First-principles data

When Fe3Ir (P4/mmm) (+1.2% biaxial strain in the (001) plane) is calculated with WC, the net spin moment is 2.15 Bohr magnetons per atom.
When TaTiV2Pd12 (#139) is calculated with LDA, the net spin moment is 0.22 Bohr magnetons per atom.
When C8H12Cl4N4O2V2 (P-1) is calculated with r²SCAN+rVV10, the net spin moment is 0.06 Bohr magnetons per atom.
We ran HSE06 on NpCuAsO (#129) and found that its net spin moment is 0.80 Bohr magnetons per atom.